First-principles data

Calculations on Ti2WGe6 (C222) with DFT-r2SCAN yield a nearest-neighbour Ge–Ge distance of 2.63 Å, a Ti–Ge nearest-neighbor distance of 2.64 Å and a W–Ge nearest-neighbor distance of 2.65 Å.
Calculations on La3Ni4In7 (C2/m) with DFT-r2SCAN yield a Ni–In nearest-neighbor distance of 2.61 Å and a La–Ni nearest-neighbor distance of 3.09 Å.
With r²SCAN+U, we obtain for Mn3Sn(PO4)4 (Pm) a P–O nearest-neighbor distance of 1.50 Å, a Mn–O nearest-neighbor distance of 1.87 Å and a Sn–O nearest-neighbor distance of 2.00 Å.
Calculations on CePdGa (Pnma) with DFT-r2SCAN yield a Pd–Ga nearest-neighbor distance of 2.65 Å and a Ce–Pd nearest-neighbor distance of 2.92 Å.